Calculated properties

| compound | space group | system | functional | remark | net magnetic moment of the simulation cell (spin only) [μB] | largest local spin magnetic moment μ_spin [μB] |
|---|---|---|---|---|---|---|
| alpha-sodium aluminum dioxide | R-3m, #166 | neutral aluminum vacancy (V(Al)), (0001) biaxial strain ε = +1.2% (indexed on the ordered crystal's axes), 28 atoms per cell | LAK | - | 3 | 0.384 |
| SiSn | F-43m, #216 | neutral silicon vacancy (V(Si)), 32-atom host supercell | PBE+rVV10L | - | 0.002 | 0.000 |
| KLaTi2O6 | Cm, #8 | neutral oxygen vacancy (V(O)) (site 2 of 4), 30-atom host supercell | vdW-DF-C09 | doubtful: the moment doesn't fit the electron count, so bands are partly filled on this k-mesh | 1.25 | 0.172 |
| β-trisilicon tetranitride | - | carbon dopant on a nitrogen site (C(N)) (site 1 of 2), on 1 of 24 sublattice sites | revPBE+D3 | - | 1 | 0.677 |
| Li5Cl4Br | I4/mmm, #139 | neutral lithium vacancy (V(Li)) (next to 6 Cl), 50-atom host supercell | LDA | doubtful | 0.436 | 0.045 |
| disilicon dinitride oxide | Cmc21, #36 | sulfur dopant on a nitrogen site (S(N)), on 1 of 12 sublattice sites | PBE | - | 1 | 0.718 |
| S | P3221 | I substituting for S, 1 in 27 | r²SCAN | - | 1 | 0.202 |
| lead zirconate titanate 50/50 | P4mm, #99 | bismuth dopant on a zirconium site (Bi(Zr)), on 1 of 4 sublattice sites | PBE | - | 1 | 0.287 |
| LaYAl2O6 | R32, #155 | silicon dopant on an aluminum site (Si(Al)), on 1 of 8 sublattice sites | PBEsol | doubtful | 0.402 | 0.022 |
| aluminium oxide | R-3, #148 | phosphorus dopant on an oxygen site (P(O)), on 1 of 24 sublattice sites | r²SCAN | - | 0.999 | 0.355 |
| Al4PAs3 | Pmm2, #25 | lead dopant on an aluminum site (Pb(Al)) (next to 4 As), 6.25% Pb doping | r²SCAN | - | 0.924 | 0.090 |
| MgZnO2 | P3m1, #156 | aluminum dopant on a magnesium site (Al(Mg)) (site 2 of 3), 16.7% Al doping | PBEsol+D3 | doubtful | 0.157 | 0.044 |
| tungsten(IV) selenide | - | neutral tungsten vacancy (V(W)) in a sheet, 36-atom host supercell | PBE | doubtful: the moment doesn't fit the electron count, so bands are partly filled on this k-mesh | 1.5 | 0.087 |
| GeSi2N4 | Pm, #6 | neutral germanium vacancy (V(Ge)) (site 2 of 2), 28-atom host supercell | RPBE | - | 4 | 0.999 |
| Ge3Si3N8 | P-6 | neutral N vacancy (next to 3 Ge), 28-atom cell | PBE | - | 1 | 0.235 |
| Cd2HgSTe2 | P3m1 | Bi substituting for Te (next to 1 Cd and 3 Hg), 1 in 8 | LDA | doubtful: the moment doesn't fit the electron count, so bands are partly filled on this k-mesh | 0.640 | 0.205 |
| ZrPI | - | neutral zirconium antisite on the iodine site (Zr(I)) in a sheet, 36-atom host supercell | PBEsol | - | 1 | 0.269 |
| Al5AsSb4 | R3m, #160 | tin dopant on an antimony site (Sn(Sb)) (site 4 of 4), on 1 of 16 sublattice sites | PBE+D3 | doubtful: the moment doesn't fit the electron count, so bands are partly filled on this k-mesh | 0.554 | 0.170 |
| Al4Se3S | P3m1, #156 | cadmium dopant on an aluminum site (Cd(Al)) (site 2 of 4), +3% biaxial strain in the (0001) plane, 1/16 doping | PBE+D3(BJ) | doubtful: the moment doesn't fit the electron count, so bands are partly filled on this k-mesh | 0.564 | 0.048 |
| 8H-zinc(II) sulfide | - | neutral zinc vacancy (V(Zn)) (site 3 of 4), 48-atom host supercell | PBEsol | doubtful: the moment doesn't fit the electron count, so bands are partly filled on this k-mesh | 0.851 | 0.091 |
| K2Ag2SiGeO6 | C2, #5 | nickel dopant on a silver site (Ni(Ag)) (site 2 of 2), on 1 of 6 sublattice sites | PBEsol | - | 1 | 0.823 |
| lanthanum orthotantalate | Cmc21, #36 | molybdenum dopant on a tantalum site (Mo(Ta)), on 1 of 4 sublattice sites | r²SCAN | - | 1 | 0.425 |
| In2Ga2S3Se | P3m1 | neutral Ga vacancy (site 1 of 2), under +1.5% of biaxial strain in the (0001) plane, 32-atom cell | vdW-DF-cx | doubtful | 0.331 | 0.024 |
| ZrSn3S8 | R-3m, #166 | phosphorus dopant on a sulfur site (P(S)) (next to 3 Sn), on 1 of 16 sublattice sites | PBEsol | - | 1 | 0.148 |
| CCTO (calcium copper titanium oxide) | - | iron dopant on a titanium site (Fe(Ti)), 12.5% Fe doping | PBEsol | doubtful: the moment doesn't fit the electron count, so bands are partly filled on this k-mesh | 2.407 | 1.738 |
| sodium wolframate | Fd-3m, #227 | vanadium dopant on a tungsten site, on 1 of 4 sublattice sites | r²SCAN | - | 1 | 0.243 |
| In2AlN3 | Cm | Si substituting for N (site 2 of 6), 4.17% Si | PBEsol | doubtful | 0.258 | 0.040 |
| scheelite-type strontium molybdate(VI) | I41/a, #88 | neutral strontium vacancy (V(Sr)), 24-atom host supercell | r²SCAN | - | 2 | 0.512 |
| Ga4Te2SeS | P3m1 | neutral Ga vacancy (site 1 of 4), 32-atom cell | PBE+D3(BJ) | doubtful | 0.165 | 0.018 |
| rhombohedral bismuth iron oxide | - | neutral bismuth antisite on the iron site (Bi(Fe)), 30-atom host supercell | r²SCAN | - | 5 | 3.981 |
| Sb4SSe3I4 | Pm | neutral Se-on-I antisite (site 3 of 4), 24-atom cell | PBE+D3(BJ) | - | 0.974 | 0.173 |
| CsCuO | Cmcm, #63 | fluorine dopant on an oxygen site (F(O)), 12.5% F doping | r²SCAN+D4 | - | 1 | 0.216 |